Simulation summary

Compound  Space group  Case  Functional  Remark  Surface energy [J/m²]
(110)-oriented MgZrPtAg surface  F-43m  4.6 Å thick film  mBEEF  doubtful: it includes the strain energy of another functional's geometry  1.25
Sc2NiAl4Si2  I4/mmm  (001) surface, 9.3 Å film  SevenNet-0 (machine-learned potential)  -  1.09
(010)-oriented NbCuSn surface  Pnma  7.8 Å thick film  HSEsol+SOC  doubtful: it includes the strain energy of another functional's geometry  1.91
(110)-oriented Ta₄Mo₅ surface  I4/mmm  13.6 Å thick film  EAM (force field)  -  2.20
Sn2STe  Pmc21  (010) surface, 9.2 Å film  GGA-PBEsol  doubtful: the cells may differ in a second way, such as a distortion that only some of them made, so their differences needn't come from the stated change  0.25
RhAsTe  Pca21  (100) surface, 9.2 Å film  r²SCAN  -  0.92
Sc8Te  P-62m  (10-10) surface, 21.7 Å film  r2SCAN+SOC  doubtful: it includes the strain energy of another functional's geometry  1.40
V3Zn2N  P4132  (001) surface, 4.9 Å film  r2SCAN+rVV10  -  3.08
RbO₂ (rubidium superoxide)  C2/c  (010) face, 6.8 Å thick film  r²SCAN  -  0.25
Li₃As (lithium arsenide)  P6₃/mmc  (0001) face, 11.7 Å thick film  rev-vdW-DF2  doubtful: it includes the strain energy of another functional's geometry  0.55
(100)-oriented Fe₂NiGa surface  I4/mmm  6.9 Å thick film  HSE  doubtful: it includes the strain energy of another functional's geometry  1.78
(101)-oriented Ti₄Rh₅Al surface  P4/mmm  8.6 Å thick film  MACE-MPA-0 (machine-learned potential)  -  2.19
RbScS2  R-3m  (11-20) surface, 11.4 Å film  WC  -  0.58
LaZnNiGe2  I-4m2  (100) surface, 4.1 Å film  vdW-DF2  doubtful: it includes the strain energy of another functional's geometry  0.76
(11-20)-oriented wurtzite indium bismuthide surface  -  7.1 Å thick film  PET-MAD-S 1.6 (machine-learned potential)  -  0.33
(11-20)-oriented RaCa₂As₂ surface  P-3m1  4.9 Å thick film  HSE  -  0.62
(001)-oriented VMo₂ surface  Cmcm  13.0 Å thick film  r²SCAN  -  3.01
MgZn3O4  I4/mmm  (100) surface, 4.3 Å film  rigid-ion Morse (force field)  -  1.02
(11-20)-oriented BaNiGe₂ surface  R-3m  14.2 Å thick film  BEEF-vdW  doubtful: it includes the strain energy of another functional's geometry  0.67
(110)-oriented NbMoGe₄ surface  C2/m  9.3 Å thick film  SCAN+rVV10  doubtful: it includes the strain energy of another functional's geometry  2.04
(100)-oriented LaRu₂GeP surface  I4mm  4.1 Å thick film  r²SCAN  -  1.80
(11-20)-oriented MnNiSn surface  P6₃/mmc  8.6 Å thick film  r2SCAN+rVV10  -  1.37
(100)-oriented SrMg₂PtSi surface  I4mm  8.8 Å thick film  SCAN+rVV10  doubtful: it includes the strain energy of another functional's geometry  1.19
(110)-oriented In₃Se₂S₂ surface  C2/m  3.7 Å thick film  HSE  doubtful: it includes the strain energy of another functional's geometry  0.31